First-principles data

crystal & method & remark & result \\
\hline
tetragonal FePt(101)/rutile CoF2(101) & r2SCAN+rVV10 & this method failed a lab check: work of separation & work of separation per unit area 1.51 J m⁻² \\
monoclinic TaTe2(20-1)/hexagonal Ru(0001), coincidence cell 2 & r2SCAN+rVV10 & - & work of separation per unit area 1.75 J m⁻²; shortest interatomic distance across the interface 2.61 angstrom; work function of TaTe2 minus that of Ru -0.212 eV \\